Calculated properties

β-Si3N4(0001) with 6.0 NH2 and 6.0 NH per nm², band of the Mo-N stretch of N bonded to Mo and Si (mixed with the twist of NH2 bonded to two Si; Si-N stretch of N bonded to Mo and Si; one mode per cell) at the reacting site before the step N-MoF5* + NH3 → N-MoF4(NH2)* + HF (earlier: MoF6 binds at N-H and loses F as HF; one surface proton had also moved), 1.5 nm² cell | r2SCAN+rVV10 (remark: not checked against measurements) | infrared band strength per cell for out-of-plane polarisation 200 km/mol
H interstitial in amorphous In-Zn-O (In:Zn = 1:3), 153-atom supercell, sample 5 | HSE06 (relaxed in HSE06) (remark: a learned potential made the glass; the activation energy is too high, to judge by measurements; the highest saddle's energy is only estimated) | long-range migration barrier from the lowest-energy site, charge state +1 1.44 eV
hcp Ru(0001)–N–Ru(0001) junction with 3.5 N atoms per nm², bottom-up layer sequence, 0° between close-packed rows | LAK + Landauer transport (remark: the same calculation in r2SCAN missed its lab check on sharp joins of pure metals; an idealized interface) | RA product 0.481 fΩ m² | electron reflection coefficient R (mean) 45.1 % | ballistic Landauer conductance per unit area 0.9373 ×10¹⁵ S/m²
the aqueous equilibrium [In(H2O)6]³⁺ + SO4²⁻ ⇌ [In(SO4)(H2O)5]⁺ + H2O, ligand, in any protonation state: sulfate | PBE0-D3(BJ)/SMD//B3LYP-D4 with no outer waters (remark: the same calculation in ωB97M-V/SMD missed its lab check; the method's mean absolute error on like measurements is 8.8 log units) | log10 of the stability constant at 25 °C 16.7
wurtzite ZnO with 4.17% Li and 4.17% Al on the cation sublattice, 0 GPa, Zn44Li2Al2O48 quasirandom supercell, single configuration | r2SCAN+rVV10 (remark: not checked against measurements) | lattice parameter a 3.214 angstrom | c 5.173 angstrom
α-cristobalite SiO2(101) with 4.9 single silanols per nm², band of the Si-O stretch of OH bonded to Si (mixed with the motion of the slab's own bonds; the lower in wavenumber of 2 such; one mode per cell) at the reacting site after the step O-H* + SiPh(OMe)3 → O-SiPh(OMe)2* + MeOH, 1.6 nm² cell | PBEsol (remark: not checked against measurements; the product may have lower forms) | infrared band strength per cell for out-of-plane polarisation 110 km/mol
YPt2Si2 (yttrium platinum silicide) (No. 129), after r2SCAN structural relaxation | HSE06 + Boltzmann transport with a constant mean free path (remark: not checked against measurements) | transverse Lorentz-force magnetoresistance Δρ/ρ (mean over three axes, B × MFP = 100 T nm) 2.5 % | transverse Lorentz-force magnetoresistance Δρ/ρ (mean over three axes, B × MFP = 1000 T nm) 54 % | orbital Δρ_∥/ρ_0 averaged over three axes at Bℓ = 100 T·nm 1.1 % | orbital Δρ_∥/ρ_0 averaged over three axes at Bℓ = 1000 T·nm 15 %
gaseous Ru(PhEt)(chd)⁺, doublet, cation of: (1,3-cyclohexadiene)(ethylbenzene)ruthenium | ωB97X-D3(BJ) | q_Hirshfeld(Ru) 0.41 e | Hirshfeld charge on the ethylbenzene ligand 0.41 e | Hirshfeld charge on the 1,3-cyclohexadiene ligand 0.19 e | integrated spin density on the Ru atom (Hirshfeld partitioning) 0.64 | Hirshfeld spin population on the ethylbenzene ligand 0.11 | Hirshfeld spin population on the 1,3-cyclohexadiene ligand 0.25